Computed values

defect pyrochlore RbTaO3, stress-free, space group Fd-3m | r2SCAN+rVV10 (remark: not checked against measurements; the defect-pyrochlore cell's phonons weren't tested) | mean bond distance around Rb 2.766 angstrom | effective coordination number of Rb 6 | mean bond distance around Ta 1.992 angstrom | effective coordination number of Ta 6